GGA-PBEsol run on NiAl3 (C2/m), (010) surface, 5.6 Å film (remark: doubtful: the average over energy may be far from the value at the Fermi level itself, and can even change the other way) finished: electronic density of states near the Fermi level (within about 0.2 eV) = 0.584 states/eV per atom
GGA-PBEsol run on orthorhombic MnMo (Cmmm) finished: calculated energy gap = 0.0 eV